First-principles data

SrMg2Zn2Ga2 (space group R-3m) / r2SCAN / L*: 80 / colour parameter a*: -4 / CIELAB b*: -4 / chroma in the CIE L*a*b* colour space: 5
HoMo3B7 (space group No. 62) / r2SCAN / L*: 77 / colour parameter a*: 1 / CIELAB b*: 1 / chroma in the CIE L*a*b* colour space: 2
Zr2VAgN (space group No. 123) / r2SCAN / L*: 78 / colour parameter a*: -4 / CIELAB b*: 2 / chroma in the CIE L*a*b* colour space: 5
Ca3IrCu (space group No. 59) / r2SCAN / L*: 75 / colour parameter a*: -2 / CIELAB b*: 6 / chroma in the CIE L*a*b* colour space: 6
BaNiAl6 (space group No. 123) / r2SCAN / L*: 77 / colour parameter a*: 0.00 / CIELAB b*: -6 / chroma in the CIE L*a*b* colour space: 6
TaNiB2 (space group No. 62) / r2SCAN / L*: 77 / colour parameter a*: 0.00 / CIELAB b*: 4 / chroma in the CIE L*a*b* colour space: 4
YMnRu (space group No. 74) / r2SCAN / L*: 79 / colour parameter a*: 3 / CIELAB b*: 1 / chroma in the CIE L*a*b* colour space: 3
CaPd5In2 (space group I4/mmm) / r2SCAN / L*: 79 / colour parameter a*: 2 / CIELAB b*: 7 / chroma in the CIE L*a*b* colour space: 7
Mg2Ti (space group P-3m1) / r2SCAN / L*: 90 / colour parameter a*: 1 / CIELAB b*: 2 / chroma in the CIE L*a*b* colour space: 2
Ca2Pt5InAl2 (space group No. 127) / r2SCAN / L*: 85 / colour parameter a*: -2 / CIELAB b*: 7 / chroma in the CIE L*a*b* colour space: 7
La2RuCu (space group Fm-3m) / r2SCAN / L*: 80 / colour parameter a*: -1 / CIELAB b*: 6 / chroma in the CIE L*a*b* colour space: 6
NiRhZn2 (space group P4/mmm) / r2SCAN / L*: 80 / colour parameter a*: 0.00 / CIELAB b*: 2 / chroma in the CIE L*a*b* colour space: 2
Ta4WC5 (space group No. 166) / r2SCAN / L*: 83 / colour parameter a*: -2 / CIELAB b*: 23 / chroma in the CIE L*a*b* colour space: 23
Sr2Au3Sn4Bi (space group P-4m2) / r2SCAN / L*: 80 / colour parameter a*: 1 / CIELAB b*: 0.00 / chroma in the CIE L*a*b* colour space: 1
Hf6ZrNb (space group No. 38) / r2SCAN / L*: 80 / colour parameter a*: 1 / CIELAB b*: 5 / chroma in the CIE L*a*b* colour space: 5
La2NCl (space group R-3m) / r2SCAN / L*: 74 / colour parameter a*: 3 / CIELAB b*: 53 / chroma in the CIE L*a*b* colour space: 53
BaMgRuGa2 (space group No. 123) / r2SCAN / L*: 69 / colour parameter a*: 0.00 / CIELAB b*: -4 / chroma in the CIE L*a*b* colour space: 4
Sr2Pt3Zn4Sn (space group No. 115) / r2SCAN / L*: 82 / colour parameter a*: -2 / CIELAB b*: 5 / chroma in the CIE L*a*b* colour space: 5
Fe2MnGa (space group No. 139) / r2SCAN / L*: 78 / colour parameter a*: 4 / CIELAB b*: 5 / chroma in the CIE L*a*b* colour space: 7
Ti6TaMo2 (space group No. 12) / r2SCAN / L*: 78 / colour parameter a*: 1 / CIELAB b*: 3 / chroma in the CIE L*a*b* colour space: 3
Co3Ir (space group No. 44) / r2SCAN / L*: 86 / colour parameter a*: 1 / CIELAB b*: -1 / chroma in the CIE L*a*b* colour space: 1
Sc5Zn2Sn (space group No. 140) / r2SCAN / L*: 71 / colour parameter a*: 1 / CIELAB b*: -2 / chroma in the CIE L*a*b* colour space: 2
Pt8In2P (space group No. 123) / r2SCAN / L*: 83 / colour parameter a*: 0.00 / CIELAB b*: 2 / chroma in the CIE L*a*b* colour space: 2
SrPdSi (space group No. 14) / r2SCAN / L*: 77 / colour parameter a*: -1 / CIELAB b*: 6 / chroma in the CIE L*a*b* colour space: 6